Calculated properties

When rutile SnO$_2$ (space group P4$_2$/mnm) is calculated with DFT (PBEsol), the hole mass (harmonic mean over directions) is 1.393 m_e.

We ran hybrid DFT (HSE06) on AlSiP (space group P3m1) and found that its hole mass (harmonic mean over directions) is 0.297 m_e.

We ran DFT (PBEsol) on NaAgCd$_2$In$_2$S$_6$ (space group Pc) (superlattice with a 2 + 2 repeat) and found that its hole mass (harmonic mean over directions) is 0.690 m_e.

When BaMgBiH (space group P4/nmm) is calculated with hybrid DFT (HSE06), the hole mass (harmonic mean over directions) is 0.274 m_e.

We ran hybrid DFT (HSE06) on ordered KTa$_{0.5}$Nb$_{0.5}$O$_3$ (space group R3m) (superlattice with a 2 + 2 repeat) (remark: doubtful) and found that its hole mass (harmonic mean over directions) is 1.635 m_e.

We ran SCAN on ordered Sn$_{0.125}$Ge$_{0.125}$Si$_{0.75}$ (space group I$\bar{4}$) (superlattice with a 1 + 1 repeat) and found that its hole mass (harmonic mean over directions) is 0.197 m_e.

We ran TASK on ordered In$_{0.5}$Ga$_{0.5}$P$_{0.5}$As$_{0.25}$Sb$_{0.25}$ (space group P$\bar{4}$) (superlattice with a 2 + 2 repeat) and found that its hole mass (harmonic mean over directions) is 0.180 m_e.

We ran r²SCAN+D4 on Cd3MgSe2S2 (space group R3m) (2 + 2 superlattice) and found that its hole mass (harmonic mean over directions) is 0.413 m_e.

We ran DFT (r2SCAN) on ordered In$_{0.5}$Ga$_{0.5}$P (space group P$\bar{4}$2$_1$m) (superlattice with a 2 + 2 repeat) and found that its hole mass (harmonic mean over directions) is 0.292 m_e.

We ran DFT (r2SCAN) on MgZnC (space group F-43m) (1 + 1 superlattice) and found that its hole mass (harmonic mean over directions) is 0.221 m_e, its shear modulus (Hill average) is 82.09 GPa, its Young's modulus (Hill average) is 200.9 GPa, its highest zone-centre vibration of the computed cell is 431.3 cm⁻¹, its Poisson's ratio (Hill average) is 0.224 and its longitudinal speed of sound in a polycrystal is 7.026 km/s.

When LiCuAl$_2$Se$_4$ (space group I$\bar{4}$) is calculated with hybrid DFT (HSE06), the hole mass (harmonic mean over directions) is 0.658 m_e.

We ran LAK on SnPbSb$_2$O$_4$Cl$_2$ (space group Amm2) and found that its hole mass (harmonic mean over directions) is 1.417 m_e.

We ran DFT (r2SCAN) on Sr$_2$CaMgPb$_2$ (space group P2$_1$/c) (superlattice with a 2 + 2 repeat) (remark: doubtful: the gap is so narrow that the bands may be inverted) and found that its hole mass (harmonic mean over directions) is 0.172 m_e.

When ordered NaSr$_{0.5}$Ca$_{0.5}$Sb (space group P$\bar{4}$m2) (superlattice with a 2 + 2 repeat) is calculated with DFT (r2SCAN) (remark: doubtful), the hole mass (harmonic mean over directions) is 3.445 m_e.

When MgCdAt4 (space group I-4) (1 + 1 superlattice) is calculated with hybrid DFT (HSE06), the hole mass (harmonic mean over directions) is 0.742 m_e.

When Sr2FeCuO4 (space group C2/m) (2 + 2 superlattice) is calculated with DFT (r2SCAN) (remark: not the ground state; doubtful), the hole mass (harmonic mean over directions) is 0.867 m_e.

When CeSnO$_4$ (space group P4/nmm) (superlattice with a 2 + 2 repeat) is calculated with DFT (PBEsol), the hole mass (harmonic mean over directions) is 1.324 m_e.

When SiGeO4 (space group P2221) (4 + 4 superlattice) is calculated with LAK, the hole mass (harmonic mean over directions) is 4.525 m_e.

When CsHTe (space group P2$_1$/m) is calculated with DFT (PBEsol), the hole mass (harmonic mean over directions) is 0.663 m_e.

When KYbSe$_2$ (space group P6$_3$/mmc) is calculated with r²SCAN-L, the hole mass (harmonic mean over directions) is 0.542 m_e.

When ordered Sr$_{0.5}$Ca$_{0.5}$MoO$_4$ (space group P$\bar{1}$) (superlattice with a 2 + 2 repeat) is calculated with DFT (PBEsol), the hole mass (harmonic mean over directions) is 2.332 m_e.

When GeSeS (space group P2$_1$/c) (superlattice with a 2 + 2 repeat) is calculated with DFT-LDA, the hole mass (harmonic mean over directions) is 0.600 m_e.

When TiBrClI$_2$ (space group Cmmm) (superlattice with a 1 + 1 repeat) is calculated with MS-B86bl (remark: doubtful), the hole mass (harmonic mean over directions) is 1.346 m_e.

We ran hybrid DFT (HSE06) on beta-cristobalite-type GeO$_2$ (space group I$\bar{4}$2d) (remark: doubtful: two programs disagree under PBEsol) and found that its hole mass (harmonic mean over directions) is 2.749 m_e.